Calculated properties

Q: What does r²SCAN give for SrMnRhGe2 (space group I-4m2)?
A: The V_zz at the Sr nucleus is -2.76 ×10²¹ V/m², the Sr-site field-gradient asymmetry parameter is 0.21, the Sr quadrupolar coupling constant C_Q (absolute value) is 20.3 MHz, the highest NQR transition frequency for Sr is 3.38 MHz, the V_zz at the Mn nucleus is 1.45 ×10²¹ V/m² and the Mn-site field-gradient asymmetry parameter is 0.35.

Task: estimate the r2SCAN+rVV10 result for CdZnTeSe (space group P3m1).
Answer: modulus of rigidity 17.7 GPa, elastic modulus (E) 47.4 GPa, Poisson's coefficient ν 0.34, crystallographic density D_x 5.65 g cm⁻³, bulk modulus of elasticity 49.4 GPa and universal anisotropy index (5G_V/G_R + K_V/K_R − 6) 0.33

Q: What does r²SCAN give for Sr2PtAg (space group P4/mmm)?
A: The absorptive part of the interband relative permittivity at 3 eV is 6.4 and the absorptive part of the interband relative permittivity at 5 eV is 3.1.

Task: estimate the r2SCAN+rVV10 result for Ce1 S6 Sb2 Tl3 (space group C2/m, No. 12).
Answer: partial DOS of Tl 6s states at E_F per eV and Tl atom 0.00, partial DOS of Tl 6p states at E_F per eV and Tl atom 0.002, partial DOS of Ce 5d states at E_F per eV and Ce atom 0.00, partial DOS of Ce 4f states at E_F per eV and Ce atom 0.42, partial DOS of Sb 5s states at E_F per eV and Sb atom 0.00 and partial DOS of Sb 5p states at E_F per eV and Sb atom 0.003

Task: estimate the r²SCAN result for CaAg2Zn3 (space group P6/mmm).
Answer: mean atoms-in-molecules (AIM) basin volume for Ca 14.4 Å3, mean atoms-in-molecules (AIM) basin volume for Ag 21.1 Å3 and mean atoms-in-molecules (AIM) basin volume for Zn 18.0 Å3

Q: What does r²SCAN give for Al1 Ir2 Sr2 (space group Immm, No. 71)?
A: The width of the hyperbolic region is 0.00 eV and the absorptive part ε_2 of the interband dielectric function averaged from 800 to 2500 nm is 18.

Task: estimate the r²SCAN result for Al4 Au1 Si2 Y1 (space group R3̄m, No. 166).
Answer: Fermi-level DOS including spin-orbit effects 0.20 per eV per atom

Task: estimate the r2SCAN+rVV10 shifted to the HSE06 gap result for Tl2BiInCl6 (space group R3).
Answer: direct absorption edge (α = 1 μm⁻¹) 3.27 eV, computed absorption onset relative to the band gap 0.50 eV, direct absorption edge (α = 10 μm⁻¹) 3.30 eV, linear absorption coefficient (direct transitions, 589 nm) 0.00 per μm and ideal solar cell efficiency for a 0.5 μm thick absorber with direct absorption only 2.0 %

Q: What does r²SCAN give for Fe3Rh4 (space group I4/mmm)?
A: The unscreened Drude plasma energy is 5.25 eV, the minimum principal-axis bare plasma energy ħω_p,min is 4.32 eV, the lowest plasmon energy ħω_pl is 8.81 eV, the plasmonic quality factor −ε_1/ε_2 at 633 nm is 0.31, the total solar absorptance of an opaque surface is 35 % and the light transmittance τ_v of a 10 nm layer is 18 %.

Task: estimate the r²SCAN result for TaIr (space group Pmma).
Answer: absorptive part of the interband relative permittivity at 0.5 eV 98, absorptive part of the interband relative permittivity at 0.75 eV 68, absorptive part of the interband relative permittivity at 1 eV 36, absorptive part of the interband relative permittivity at 1.25 eV 25, absorptive part of the interband relative permittivity at 1.5 eV 19 and absorptive part of the interband relative permittivity at 2 eV 21

Q: What does r2SCAN+rVV10 give for Cl6 H8 N2 Pt1 (space group Fm3̄m, No. 225)?
A: The mean atoms-in-molecules (AIM) basin volume for N is 14.5 Å3, the mean atoms-in-molecules (AIM) basin volume for H is 2.8 Å3, the mean atoms-in-molecules (AIM) basin volume for Pt is 14.2 Å3 and the mean atoms-in-molecules (AIM) basin volume for Cl is 27.4 Å3.

Q: What does r²SCAN give for Co4 Ga3 Mn1 (space group Pmmm, No. 47)?
A: The 4p orbital population per Ga atom (occupied states) is 2.5 and the DOS-weighted average of E − E_F over occupied Ga 4p states is -4.31 eV.

Task: estimate the r²SCAN result for Ca1 Rh2 Sn4 (space group Pnma, No. 62).
Answer: D(E_F) 0.29 per eV per atom

Q: What does r²SCAN give for Ca1 In6 Ni6 (space group Immm, No. 71)?
A: The C11 is 185 GPa, the C12 is 68.4 GPa, the C13 is 76.6 GPa, the C22 is 230 GPa, the C23 is 62.6 GPa and the C33 is 193 GPa.

Task: estimate the r2SCAN+rVV10 result for C₁₁H₁₄N₃O₅P (space group P1̄, No. 2).
Answer: V/N 9.4 Å^3/atom

Q: What does r²SCAN give for Mo4 Sc1 Zr1 (space group F4̄3m, No. 216)?
A: The partial DOS of Sc 3d states at E_F per eV and Sc atom is 0.59, the partial DOS of Zr 4d states at E_F per eV and Zr atom is 0.88 and the partial DOS of Mo 4d states at E_F per eV and Mo atom is 0.57.

Task: estimate the r²SCAN result for Gd2 O5 Pt1 Sr1 (space group P4/mbm, No. 127).
Answer: net spin moment 0.00 μB/atom

Task: estimate the HSE result for NdTaO4 (space group C2/c) (remark: 4f levels left out).
Answer: computed minimum vertical gap between the valence and conduction bands 5.87 eV, bandgap calculated with spin–orbit coupling (SOC) 5.66 eV and computed min. direct gap (incl. SOC) 5.84 eV

Q: What does r²SCAN give for YMgZr2 (space group P4mm)?
A: The ρλ product along the least favorable axis is 27.9 ×10⁻¹⁶ Ω m² and the degree of spin polarization of the current is -13 %.

Task: estimate the r2SCAN+rVV10 result for Ca1 F6 Sn2 (space group P1̄, No. 2).
Answer: CB effective mass m_n* within the layers 0.74 m_0, density of states effective mass for electrons 1.7 m_0, electron effective density of states (Nc) at room temperature 5.6e+19 cm⁻³, energy separation between the two lowest conduction bands 0.80 eV, hole effective mass m_p* 2.3 m_0 and hole eff. mass (in-plane) 1.7 m_0

Task: estimate the r²SCAN result for Co1 Ru1 Si2 Zr1 (space group I4̄m2, No. 119).
Answer: D(E_F) 0.41 per eV per atom

Q: What does r²SCAN give for Ta14NbAl (space group Cmmm)?
A: The unscreened Drude plasma energy is 4.65 eV, the minimum principal-axis bare plasma energy ħω_p,min is 3.70 eV, the lowest plasmon energy ħω_pl is 21.43 eV, the plasmonic quality factor −ε_1/ε_2 at 633 nm is 0.54, the total solar absorptance of an opaque surface is 34 % and the light transmittance τ_v of a 10 nm layer is 32 %.

Task: estimate the r2SCAN+rVV10 shifted to the HSE06 gap result for Cu(C₄H₄N₂)(SCN) (space group P2₁, No. 4).
Answer: computed absorption onset relative to the band gap 0.04 eV, direct absorption edge (α = 10 μm⁻¹) 3.61 eV, linear absorption coefficient (direct transitions, 589 nm) 0.00 per μm and ideal solar cell efficiency for a 0.5 μm thick absorber with direct absorption only 10.9 %

Task: estimate the r2SCAN+U result for Ba3 Fe2 In1 O8 (space group P3̄m1, No. 164).
Answer: V/N 15.9 Å^3/atom

Q: What does r2SCAN+rVV10 give for Be1 Cs2 Hf1 Se4 (space group Fddd, No. 70)?
A: The formation energy is -1.40 eV/atom.

Q: What does r²SCAN give for C4 Ta4 Y1 (space group I4/m, No. 87)?
A: The unscreened Drude plasma energy is 4.25 eV, the minimum principal-axis bare plasma energy ħω_p,min is 3.33 eV, the lowest plasmon energy ħω_pl is 20.38 eV, the total solar absorptance of an opaque surface is 43 %, the light transmittance τ_v of a 10 nm layer is 24 % and the width of the hyperbolic region is 0.00 eV.

Q: What does r²SCAN give for BaCu3Si (space group P4/nmm)?
A: The width of the hyperbolic region is 0.00 eV and the absorptive part ε_2 of the interband dielectric function averaged from 800 to 2500 nm is 16.

Q: What does r²SCAN give for Mo1 Ni1 Ti2 (space group Fm3̄m, No. 225)?
A: The formation energy is -0.28 eV/atom.

Q: What does r2SCAN+U give for Cu3 Ga2 O18 Se6 (space group P2₁/c, No. 14)?
A: The Se–O nearest-neighbor distance is 1.69 Å, the Ga–O nearest-neighbor distance is 1.92 Å and the Cu–O nearest-neighbor distance is 1.94 Å.

Task: estimate the r²SCAN result for Ga1 Ge1 Ni4 (space group Pmc2₁, No. 26).
Answer: unscreened Drude plasma energy 2.99 eV, minimum principal-axis bare plasma energy ħω_p,min 2.43 eV, lowest plasmon energy ħω_pl 18.50 eV, plasmonic quality factor −ε_1/ε_2 at 633 nm 0.34, total solar absorptance of an opaque surface 39 % and light transmittance τ_v of a 10 nm layer 31 %

Q: What does r²SCAN give for Au3 Ir1 Sc4 (space group P4/mmm, No. 123)?
A: The 3d orbital population per Sc atom (occupied states) is 1.8, the DOS-weighted average of E − E_F over occupied Sc 3d states is -2.68 eV, the 5d orbital population per Ir atom (occupied states) is 8.2, the DOS-weighted average of E − E_F over occupied Ir 5d states is -3.13 eV, the 5d orbital population per Au atom (occupied states) is 9.6 and the DOS-weighted average of E − E_F over occupied Au 5d states is -5.23 eV.

Task: estimate the r2SCAN+rVV10 result for orthorhombic SiS₂ (space group Ibam, No. 72).
Answer: modulus of rigidity 8.0 GPa, elastic modulus (E) 20.8 GPa, Poisson's coefficient ν 0.30, crystallographic density D_x 2.10 g cm⁻³, bulk modulus of elasticity 12.0 GPa and universal anisotropy index (5G_V/G_R + K_V/K_R − 6) 24
Measurements on SiS2 (Ibam) find a density of 2.02 g/cm³ (orthorhombic).